Cs3Li2MgPSeS in Pmn21 / HSE06 / calculated electronic band gap: 2.44 eV
Zr5CN4 in I4/m / r2SCAN / crystal density: 7.10 g/cm3 / formation energy ΔE_cp relative to the most competing phases: 3 meV/atom / cohesive energy per atom: 7.31 eV/atom / total density of states (TDOS) at E_F: 0.31 per eV per atom